Q: What does DFT (r2SCAN) give for PtPd2Y (space group No. 123)?
A: The exothermicity of the N2 uptake reaction is 0.76 eV per molecule and the N2 uptake by weight in the first reaction step is 1.6 %.